Simulation summary

initially bare tetragonal SrTiO3(001), SrO-ended, after replacing 7.4 O per nm² by 2 Cl each, 1.21 nm² cell by r2SCAN+rVV10 (remark: a rebuilt layer, which a real surface needn't reach) -> valence band edge of the top half of the slab, referenced to the vacuum level -7.68 eV, CBM of the slab's upper half vs. vacuum -5.30 eV
initially bare diamond(100), with symmetric dimers (2×1), after adsorbing 1.0 HF per nm², 1.01 nm^2 surface supercell by r2SCAN+rVV10 (remark: r2SCAN+rVV10's magnetism here may be an artefact; this method missed its lab check on level shifts) -> valence band edge of the top half of the slab, referenced to the vacuum level -5.96 eV, CBM of the slab's upper half vs. vacuum -4.05 eV
H adsorbed on clean GaN(10-10), coverage 18.3 nm⁻², 0.99 nm^2 surface supercell by r2SCAN+rVV10 (remark: a rebuilt layer, which a real surface needn't reach) -> valence band edge of the top half of the slab, referenced to the vacuum level -6.74 eV, CBM of the slab's upper half vs. vacuum -2.92 eV
initially bare surface of amorphous Al2O3 with sulfur replacing 14.4 oxygen atoms per square nanometer, 1.11 nm^2 surface supercell by r2SCAN+rVV10 (remark: a rebuilt layer, which a real surface needn't reach; one patch of a glass that a learned potential made; the slab may be too thin) -> valence band edge of the top half of the slab, referenced to the vacuum level -6.77 eV, CBM of the slab's upper half vs. vacuum -3.85 eV
Cl adsorbed on clean AlN(10-10), coverage 2.2 nm⁻², 0.93 nm^2 surface supercell by HSE06//r2SCAN+rVV10 -> valence band edge of the top half of the slab, referenced to the vacuum level -7.49 eV, CBM of the slab's upper half vs. vacuum -5.30 eV